Computed values

Crystal, Symmetry, Theory, Result
BaGe3, I4/mmm, r2SCAN, plasma frequency 4.50 eV; rms electron group velocity at E_F 7.08 ×10⁵ m/s; figure of merit ρ_0λ 19.1 ×10⁻¹⁶ Ω m²; lowest free-carrier plasma energy 2.01 eV; maximum plasma frequency 5.33 eV; ρλ product along the best axis 14.3 ×10⁻¹⁶ Ω m²
tetragonal BNb2, #140, r2SCAN, plasma frequency 4.48 eV; rms electron group velocity at E_F 4.38 ×10⁵ m/s; figure of merit ρ_0λ 11.6 ×10⁻¹⁶ Ω m²; lowest free-carrier plasma energy 4.04 eV; maximum plasma frequency 5.25 eV; ρλ product along the best axis 8.02 ×10⁻¹⁶ Ω m²
orthorhombic In4NiYb, #63, r2SCAN, plasma frequency 4.35 eV; rms electron group velocity at E_F 6.03 ×10⁵ m/s; figure of merit ρ_0λ 16.5 ×10⁻¹⁶ Ω m²; lowest free-carrier plasma energy 3.39 eV; maximum plasma frequency 5.16 eV; ρλ product along the best axis 12.2 ×10⁻¹⁶ Ω m²
tetragonal Ga4Ir3La2Rh, #115, r2SCAN, plasma frequency 3.60 eV; rms electron group velocity at E_F 4.81 ×10⁵ m/s; figure of merit ρ_0λ 19.0 ×10⁻¹⁶ Ω m²; lowest free-carrier plasma energy 2.78 eV; maximum plasma frequency 3.95 eV; ρλ product along the best axis 15.8 ×10⁻¹⁶ Ω m²
tetragonal B2CoIrN2Y2, #115, r2SCAN, plasma frequency 3.01 eV; rms electron group velocity at E_F 4.75 ×10⁵ m/s; figure of merit ρ_0λ 27.4 ×10⁻¹⁶ Ω m²; lowest free-carrier plasma energy 2.80 eV; maximum plasma frequency 3.11 eV; ρλ product along the best axis 24.1 ×10⁻¹⁶ Ω m²
hexagonal BaPd6Sn4, #187, r2SCAN, plasma frequency 3.52 eV; rms electron group velocity at E_F 4.90 ×10⁵ m/s; figure of merit ρ_0λ 21.2 ×10⁻¹⁶ Ω m²; lowest free-carrier plasma energy 2.79 eV; maximum plasma frequency 4.65 eV; ρλ product along the best axis 13.2 ×10⁻¹⁶ Ω m²
orthorhombic AgRhZr4, #65, r2SCAN, plasma frequency 3.39 eV; rms electron group velocity at E_F 4.21 ×10⁵ m/s; figure of merit ρ_0λ 20.0 ×10⁻¹⁶ Ω m²; lowest free-carrier plasma energy 3.26 eV; maximum plasma frequency 3.48 eV; ρλ product along the best axis 18.6 ×10⁻¹⁶ Ω m²
trigonal CaNi2P2Pa, #164, r2SCAN, plasma frequency 1.94 eV; rms electron group velocity at E_F 2.07 ×10⁵ m/s; figure of merit ρ_0λ 28.6 ×10⁻¹⁶ Ω m²; lowest free-carrier plasma energy 1.09 eV; maximum plasma frequency 2.25 eV; ρλ product along the best axis 21.4 ×10⁻¹⁶ Ω m²
rhombohedral As3CS3Sc8, #166, r2SCAN, plasma frequency 2.91 eV; rms electron group velocity at E_F 3.53 ×10⁵ m/s; figure of merit ρ_0λ 22.1 ×10⁻¹⁶ Ω m²; lowest free-carrier plasma energy 2.71 eV; maximum plasma frequency 3.01 eV; ρλ product along the best axis 20.7 ×10⁻¹⁶ Ω m²
La2Ir2Al, Immm, r2SCAN, plasma frequency 3.47 eV; rms electron group velocity at E_F 4.03 ×10⁵ m/s; figure of merit ρ_0λ 18.5 ×10⁻¹⁶ Ω m²; lowest free-carrier plasma energy 2.65 eV; maximum plasma frequency 4.31 eV; ρλ product along the best axis 13.5 ×10⁻¹⁶ Ω m²
tetragonal As3Ni4SnSr2, #115, r2SCAN, plasma frequency 3.98 eV; rms electron group velocity at E_F 4.30 ×10⁵ m/s; figure of merit ρ_0λ 13.9 ×10⁻¹⁶ Ω m²; lowest free-carrier plasma energy 2.81 eV; maximum plasma frequency 4.46 eV; ρλ product along the best axis 11.5 ×10⁻¹⁶ Ω m²
cubic I6MnRb2, #225, r²SCAN+U+rVV10, plasma frequency 1.62 eV; rms electron group velocity at E_F 2.63 ×10⁵ m/s; figure of merit ρ_0λ 54.2 ×10⁻¹⁶ Ω m²; charge-current spin polarization P_j 84 %
cubic Au3Sb, #221, r2SCAN, plasma frequency 7.00 eV; rms electron group velocity at E_F 10.9 ×10⁵ m/s; figure of merit ρ_0λ 11.3 ×10⁻¹⁶ Ω m²
monoclinic Ga4In2Sn3, #12, r2SCAN, plasma frequency 7.60 eV; rms electron group velocity at E_F 10.9 ×10⁵ m/s; figure of merit ρ_0λ 9.83 ×10⁻¹⁶ Ω m²; lowest free-carrier plasma energy 6.60 eV; maximum plasma frequency 8.55 eV; ρλ product along the best axis 8.08 ×10⁻¹⁶ Ω m²
orthorhombic Pt2Sn2Sr3, #57, r2SCAN, plasma frequency 1.90 eV; rms electron group velocity at E_F 3.15 ×10⁵ m/s; figure of merit ρ_0λ 46.6 ×10⁻¹⁶ Ω m²; lowest free-carrier plasma energy 1.01 eV; maximum plasma frequency 2.68 eV; ρλ product along the best axis 26.5 ×10⁻¹⁶ Ω m²
hexagonal Mg2Ni12P7, #174, r2SCAN, plasma frequency 2.77 eV; rms electron group velocity at E_F 2.30 ×10⁵ m/s; figure of merit ρ_0λ 16.2 ×10⁻¹⁶ Ω m²; lowest free-carrier plasma energy 2.37 eV; maximum plasma frequency 3.43 eV; ρλ product along the best axis 11.3 ×10⁻¹⁶ Ω m²
La2ScHfP4, P2/m, r2SCAN, plasma frequency 3.86 eV; rms electron group velocity at E_F 7.58 ×10⁵ m/s; figure of merit ρ_0λ 25.2 ×10⁻¹⁶ Ω m²; lowest free-carrier plasma energy 3.77 eV; maximum plasma frequency 3.93 eV; ρλ product along the best axis 24.5 ×10⁻¹⁶ Ω m²
orthorhombic Fe10Mo2Y, #71, r2SCAN, plasma frequency 2.47 eV; rms electron group velocity at E_F 2.37 ×10⁵ m/s; figure of merit ρ_0λ 21.6 ×10⁻¹⁶ Ω m²; lowest free-carrier plasma energy 2.46 eV; maximum plasma frequency 2.48 eV; ρλ product along the best axis 20.7 ×10⁻¹⁶ Ω m²
LaNi3Ga2, P6/mmm, r2SCAN, plasma frequency 3.84 eV; rms electron group velocity at E_F 4.15 ×10⁵ m/s; figure of merit ρ_0λ 14.8 ×10⁻¹⁶ Ω m²; lowest free-carrier plasma energy 2.51 eV; maximum plasma frequency 5.62 eV; ρλ product along the best axis 7.42 ×10⁻¹⁶ Ω m²
orthorhombic Ni3Sc2, #71, r2SCAN, plasma frequency 3.71 eV; rms electron group velocity at E_F 2.64 ×10⁵ m/s; figure of merit ρ_0λ 10.5 ×10⁻¹⁶ Ω m²; lowest free-carrier plasma energy 2.95 eV; maximum plasma frequency 4.24 eV; ρλ product along the best axis 7.81 ×10⁻¹⁶ Ω m²
orthorhombic CaGa3Mg, #63, r2SCAN, plasma frequency 4.63 eV; rms electron group velocity at E_F 6.85 ×10⁵ m/s; figure of merit ρ_0λ 16.7 ×10⁻¹⁶ Ω m²; lowest free-carrier plasma energy 2.85 eV; maximum plasma frequency 5.36 eV; ρλ product along the best axis 12.6 ×10⁻¹⁶ Ω m²
orthorhombic CoGa2Sr, #63, r2SCAN, plasma frequency 2.87 eV; rms electron group velocity at E_F 3.61 ×10⁵ m/s; figure of merit ρ_0λ 24.7 ×10⁻¹⁶ Ω m²; lowest free-carrier plasma energy 1.92 eV; maximum plasma frequency 3.90 eV; ρλ product along the best axis 14.0 ×10⁻¹⁶ Ω m²
tetragonal AlZnZr2, #123, r2SCAN, plasma frequency 3.85 eV; rms electron group velocity at E_F 3.48 ×10⁵ m/s; figure of merit ρ_0λ 12.8 ×10⁻¹⁶ Ω m²; lowest free-carrier plasma energy 2.80 eV; maximum plasma frequency 4.28 eV; ρλ product along the best axis 10.7 ×10⁻¹⁶ Ω m²
trigonal Cu2KSb2Y, #164, r²SCAN+rVV10, plasma frequency 2.22 eV; rms electron group velocity at E_F 4.95 ×10⁵ m/s; figure of merit ρ_0λ 56.9 ×10⁻¹⁶ Ω m²; lowest free-carrier plasma energy 0.24 eV; maximum plasma frequency 2.71 eV; ρλ product along the best axis 38.2 ×10⁻¹⁶ Ω m²